DFT results

HSEsol run on SnTiPbBaO₆ (F4̄3m, No. 216), -2.4% uniaxial strain along [001] finished: computed band gap Eg = 4.32 eV
WC run on BeZrSi (P6₃/mmc, No. 194) finished: computed band gap Eg = 0.00 eV
PBE run on Al₅Sc₂BN₈ (P3m1, No. 156) finished: computed band gap Eg = 2.71 eV
PBEsol run on Ni₃CoSi₂ (Pmc2₁, No. 26) finished: computed band gap Eg = 0.00 eV